## Sc5GaGe2 in I4/mcm
r2SCAN results
CIELAB lightness: 71
a* (CIELAB colour): 6
CIE b*: 0.00
chroma (C*_ab): 6

## B2 HoCd
r2SCAN results
CIELAB lightness: 75
a* (CIELAB colour): 2
CIE b*: 1
chroma (C*_ab): 2

## trigonal Al2 Ga7 in No. 162
r2SCAN results
CIELAB lightness: 98
a* (CIELAB colour): 0.00
CIE b*: 0.00
chroma (C*_ab): 0.00

## tetragonal La2 Ru1 Sr1 Y1 in No. 123
r2SCAN results
CIELAB lightness: 75
a* (CIELAB colour): -2
CIE b*: -4
chroma (C*_ab): 4

## monoclinic Pd1 Pt5 Y4 in No. 12
r2SCAN results
CIELAB lightness: 76
a* (CIELAB colour): -1
CIE b*: 0.00
chroma (C*_ab): 1

## orthorhombic Al16 Pt9 Sr2 in No. 71
r2SCAN results
CIELAB lightness: 77
a* (CIELAB colour): 5
CIE b*: 12
chroma (C*_ab): 13

## orthorhombic Au2 Sn1 Sr1 in No. 62
r2SCAN results
CIELAB lightness: 81
a* (CIELAB colour): 0.00
CIE b*: 3
chroma (C*_ab): 4

## tetragonal Ge2 La1 Pd5 Y1 in No. 123
r2SCAN results
CIELAB lightness: 82
a* (CIELAB colour): -5
CIE b*: 11
chroma (C*_ab): 12

## tetragonal In6 Mg1 Zr1 in No. 123
r2SCAN results
CIELAB lightness: 87
a* (CIELAB colour): 1
CIE b*: 1
chroma (C*_ab): 2

## tetragonal Cu1 Ni6 W1 in No. 123
r2SCAN results
CIELAB lightness: 85
a* (CIELAB colour): 1
CIE b*: 0.00
chroma (C*_ab): 1

## tetragonal Au1 Te2 Zn1 in No. 122
r2SCAN+rVV10 results
CIELAB lightness: 42
a* (CIELAB colour): -6
CIE b*: -23
chroma (C*_ab): 24

## La3Y2In3 in Immm
r2SCAN results
CIELAB lightness: 82
a* (CIELAB colour): -2
CIE b*: 5
chroma (C*_ab): 5

## L21 Ni2MnGa
r2SCAN results
CIELAB lightness: 75
a* (CIELAB colour): -10
CIE b*: 9
chroma (C*_ab): 13

## tetragonal Cu2 Ga1 La1 Si1 in No. 107
r2SCAN results
CIELAB lightness: 74
a* (CIELAB colour): 2
CIE b*: 2
chroma (C*_ab): 3

## orthorhombic As2 Rh5 Y1 in No. 71
r2SCAN results
CIELAB lightness: 80
a* (CIELAB colour): -1
CIE b*: 1
chroma (C*_ab): 1

## tetragonal Ba3 Ir2 O7 in No. 139
r2SCAN results
CIELAB lightness: 49
a* (CIELAB colour): -6
CIE b*: -7
chroma (C*_ab): 9

## BaPd2In in P63/mmc
r2SCAN results
CIELAB lightness: 74
a* (CIELAB colour): 2
CIE b*: 4
chroma (C*_ab): 5

## tetragonal Ag1 Pt12 Sn3 in No. 123
r2SCAN results
CIELAB lightness: 83
a* (CIELAB colour): 0.00
CIE b*: 2
chroma (C*_ab): 2

## orthorhombic Ca1 Ga1 Rh1 Zn2 in No. 44
r2SCAN results
CIELAB lightness: 79
a* (CIELAB colour): 4
CIE b*: 5
chroma (C*_ab): 6

## orthorhombic Hg1 Se1 in No. 59
r2SCAN+rVV10 results
CIELAB lightness: 67
a* (CIELAB colour): 0.00
CIE b*: 2
chroma (C*_ab): 2

## orthorhombic B2 Os2 Pr1 in No. 70
r2SCAN results
CIELAB lightness: 77
a* (CIELAB colour): -3
CIE b*: 8
chroma (C*_ab): 8

## tetragonal Fe1 O3 S1 Sr2 in No. 129
r2SCAN results
CIELAB lightness: 57
a* (CIELAB colour): 7
CIE b*: 0.00
chroma (C*_ab): 7

## tetragonal As1 Ba1 In2 in No. 99
r2SCAN+rVV10 results
CIELAB lightness: 74
a* (CIELAB colour): 2
CIE b*: -8
chroma (C*_ab): 8

## orthorhombic Au2 La1 Y1 in No. 38
r2SCAN results
CIELAB lightness: 81
a* (CIELAB colour): -2
CIE b*: 14
chroma (C*_ab): 14